Calculated properties

r²SCAN+rVV10 run on Ruddlesden-Popper strontium orthotitanate finished: ρ_calc = 5.06 g/cm3, energy relative to competing phases = -10 meV atom⁻¹, E_coh = 6.30 eV atom⁻¹ [expt.: density = 4.7 g/cm³]
r²SCAN run on CeCl₂F₆ in Cm finished: ρ_calc = 3.52 g/cm3, energy relative to competing phases = 106 meV atom⁻¹, E_coh = 3.63 eV atom⁻¹
r²SCAN run on HNiPSc in P3m1 finished: ρ_calc = 4.98 g/cm3, energy relative to competing phases = -38 meV atom⁻¹, E_coh = 4.60 eV atom⁻¹, N(E_F) = 0.21 per eV per atom
r²SCAN run on Dy₂Ga₃Pt₄ in Cmce finished: ρ_calc = 13.69 g/cm3, energy relative to competing phases = -16 meV atom⁻¹, N(E_F) = 0.44 per eV per atom
r²SCAN run on AsRb in P3₁21 finished: ρ_calc = 3.61 g/cm3, E_coh = 2.31 eV atom⁻¹
GGA-PBE run on Ba₂C₂Ir in P3̄m1 finished: ρ_calc = 6.82 g/cm3, energy relative to competing phases = -106 meV atom⁻¹, E_coh = 5.56 eV atom⁻¹, N(E_F) = 0.77 per eV per atom
r²SCAN run on Li7Sr2Pt in R3m finished: ρ_calc = 2.82 g/cm3, E_coh = 2.17 eV atom⁻¹
r²SCAN run on LiGaO2 in I-42d finished: ρ_calc = 4.20 g/cm3 [expt.: LiGaO2 (orthorhombic, class 2mm, Pna21): density = 4.19 g/cm³]
r²SCAN run on K2YScO4 in P2/c finished: ρ_calc = 3.86 g/cm3, energy relative to competing phases = 16 meV atom⁻¹, E_coh = 5.66 eV atom⁻¹
r²SCAN run on cesium lanthanum double tungstate in P3̄m1 finished: ρ_calc = 4.62 g/cm3, energy relative to competing phases = 58 meV atom⁻¹, E_coh = 6.31 eV atom⁻¹
r²SCAN run on Co₃NPt in Pm3̄m finished: ρ_calc = 11.77 g/cm3, energy relative to competing phases = 58 meV atom⁻¹, E_coh = 4.97 eV atom⁻¹, N(E_F) = 0.86 per eV per atom
r²SCAN+rVV10 run on Ti3PdO in Pm-3m finished: ρ_calc = 6.55 g/cm3, energy relative to competing phases = 37 meV atom⁻¹, E_coh = 5.83 eV atom⁻¹, N(E_F) = 0.75 per eV per atom